Q: What does r2SCAN+rVV10 give for the etch step (*Si)(*SiH)2SiF + H2O(g) → (*SiH)2SiF(OH) + *SiH (H2O breaking the Si-Si back bond) on Si(110) surface with each topmost Si atom bonded to one H atom (in-plane cell area of 1.25 nm²)?
A: The Si–O distance of the newly created bond at the product geometry is 1.64 Å and the Si–H distance of the newly created bond at the product geometry is 1.49 Å.

Task: estimate the r2SCAN+rVV10 result for the perovskite polymorph of SrTiO3 ((111) epi layer, fully strained to SrMoO3, sp. gr. C1c1) (remark: not checked against measurements; functionals give different space groups).
Answer: calculated electronic band gap 2.5 eV

Task: estimate the PBEsol at r2SCAN's lattice result for interstitial Si in 4H-SiC (P63mc) (4H polytype, charge +4, C3v symmetry, atom: the defect's Si, with 4 C and 6 Si as neighbours).
Answer: largest wavenumber from the one-atom partial Hessian (rest of the lattice frozen) 554 cm-1

Task: estimate the ωB97M-V without VV10//ωB97X-D3(BJ) result for gaseous NbCl3 (name: niobium trichloride).
Answer: dipole moment 0.95 D

Q: What does PBE0-D3(BJ) give for the gas-phase reaction AgCl(SMe2) → AgCl + Me2S (remark: not checked against measurements)?
A: The bond dissociation enthalpy at 298 K is 131.4 kJ mol⁻¹ and the ΔS of reaction at T = 298 K and p = 1 bar is 140 J/(mol K).

Q: What does HSE06 on r2SCAN geometries give for an H atom (of a hydroxyl; nearest O at 1.004 and 1.64 Å; its O has Ga at 1.90 Å (which has 4 O), In at 2.12 Å (6 O)) at interstitial H (charge -1; as a hydroxyl; nearest metals Ga at 2.5 Å, In at 2.5 Å, Ga at 2.6 Å, Ga at 3.0 Å and Ga at 3.0 Å) in In-Ga-Zn oxide (amorphous, 2:3:1 metal atomic ratio) (remark: such values missed their lab check, which had only other elements; a learned potential made the glass; it may ionize in a larger cell; metals trap two of the electrons, and in HSE06 such forms are almost never as stable as charge +1)?
A: The ²H C_Q is 0.180 MHz and the EFG asymmetry parameter η is 0.08.

Q: What does RPBE on r2SCAN+rVV10 geometries give for In adatom on free-standing 1H-WSe2 monolayer with a W monovacancy (remark: the same calculation in r2SCAN+rVV10 missed its lab check)?
A: The maximum binding energy over all sites, relative to the free atom (positive = bound) is 2.74 eV, the saddle-point energy for passing through, measured from the free-atom limit is -1.43 eV, the most favorable site energy, adatom on the perfect sheet as reference is -2.64 eV and the transition-state energy for passing through the sheet, relative to an adatom on the pristine sheet is -1.33 eV.

Q: What does optB88-vdW//PBE0-D3(BJ) give for the gas-phase reaction MoO2I → MoOI + O (remark: not checked against measurements)?
A: The enthalpy change for the reaction at 298 K is 674.8 kJ mol⁻¹.

Q: What does CCSD(T)//ωB97X-D3(BJ) give for gas-phase OH⁺ formation via e⁻ + SbO(OH) → SbO + OH⁺ + 2e⁻ (remark: not checked against measurements)?
A: The thermochemical threshold Eth(0 K) is 16.62 eV.

Q: What does RPBE//rev-vdW-DF2 give for Ru(EtCp)2 adsorbed on Ru(10-15) precovered with 1.2 (EtCp) per nm² (A = 1.69 nm²) (remark: the same calculation in rev-vdW-DF2 missed its lab check on clean surfaces; an adsorbed state may be short-lived)?
A: The binding energy to the surface (negative if bound) is 0.87 eV and the E_ads − E_ads(clean surface), positive if weaker is 0.57 eV.

Q: What does r2SCAN+rVV10 give for rutile TiO2 with 2 Al for Ti and 1 O vacancy in 8 formula units (lowest arrangement found, (110) film strained 50% of the way to the lattice of SnO2, space group P1, the ideal rutile cell's axes a ≤ b) (remark: not checked against measurements; functionals disagree on whether it's polar; the cell is polar, so this may be a frozen ferroelectric's response; undoped rutile TiO2 comes out much too soft; includes local shifts around the defects)?
A: The ionic polarization P_ion (nominal charges) is 20.3 μC cm⁻².

Q: What does r2SCAN meta-GGA give for an In atom (bonded to 5 O; 2.70 Å from the defect) at interstitial H (charge +1; as a hydroxyl; nearest metals Zn at 2.6 Å, Ga at 2.7 Å, In at 2.7 Å, Zn at 2.7 Å and Zn at 2.8 Å) in melt-quenched amorphous InGaZnO4 (quench rate 270 K/ps) (remark: not checked against measurements; a learned potential made the glass; without the cell's charged background, about 0.2 eV higher per unit of positive charge; with the core hole its sign may differ)?
A: The initial-state contribution to the In 1s binding energy shift from the average over In atoms in the defect-free film is 0.18 eV and the initial-state chemical shift of the In 1s XPS binding energy from the same atom's defect-free value is 0.24 eV.

Q: What does PBEsol on r2SCAN+rVV10 geometries give for Y in place of Hf paired with a vacancy of O at the 180° domain wall on (100) in polar orthorhombic (Pca21) Hf0.5Zr0.5O2 (with the tetragonal pattern reversed and the polar layers in register, cations ordered in planes that alternate along c, charge +1, defect at (0, 0, 0) and (0.25, -0.25, -0.25) of the non-polar parent's cell, 3-fold O site, one defect per 51 Å² of wall) (remark: not checked against measurements; the defect changes its form as the wall passes; uncorrected for its images' field, which can attract the wall)?
A: The absolute value of the defect energy difference between the two domains is 0.138 eV.

Q: What does TASK on r2SCAN geometries give for SnO2 (P42/mnm) with Ta on 6.25% of the Sn sites (1.7×10²¹ cm⁻³) (periodic array of neutral dopants, at the undoped r2SCAN lattice, no spin-orbit coupling) (remark: not checked against measurements; dopant states pin the Fermi level, so the carrier count is an estimate)?
A: The change in VBM energy due to doping, with the host atom cores as reference is -0.063 eV, the band-unfolding weight of the VBM state is 99 %, the Ta share of the VB edge is 0.0 %, the ΔEC on doping (host-core aligned) is 0.099 eV, the conduction-band-edge spectral weight after doping is 95 % and the percentage contribution of tantalum to the conduction band minimum (CBM) is 1.9 %.

Task: estimate the ωB97M-V//ωB97X-D3(BJ) result for dissociative electron capture by W(PF3)3 in the gas phase giving W(PF3)2 + PF3⁻ (remark: not checked against measurements).
Answer: thermochemical threshold Eth(0 K) 3.09 eV

Q: What does PBE0-D3(BJ)/SMD//B3LYP-D4 give for Si-N bond breaking by acid hydrolysis (H3O⁺ in water, Si3N4 cluster model Si(NH2)F2-NH2) (3 additional explicit water molecules, 1 M etchant, associative mechanism) (remark: this method missed its lab check; another path, with a much lower barrier, may be taken instead; ωB97M-V's Si-N barriers are far below those from measured etch rates)?
A: The largest free energy barrier at 25 °C measured from the reactants or any preceding minimum is 59.8 kJ mol⁻¹ and the common logarithm of the transition-state theory (TST) rate per bond per second in 1 molar etchant at 25 °C is 2.3.